Hf1 Nb1 O6 Pb2 in P4mm, at 9 GPa
functional: PW91
calculated band gap: 0.00 eV

O6 Sc2 Sn1 Sr1 in R32
functional: LAK
calculated band gap: 1.93 eV

B1 C1 Ga2 W2 in Amm2
functional: DFT-PBEsol
ρ_calc: 11.65 g/cm3
avg. NN distance rNN: 2.268 Å
unit-cell edge length a: 2.909 Å
unit-cell parameter b: 2.967 Å
unit cell dimension c: 17.50 Å
mean first-shell distance at the Ga site: 2.810 Å

Hg2 Pb3 Te5 in C2/m
functional: MACE-MPA-0 (machine-learned potential)
formation energy per atom: -0.25 eV atom⁻¹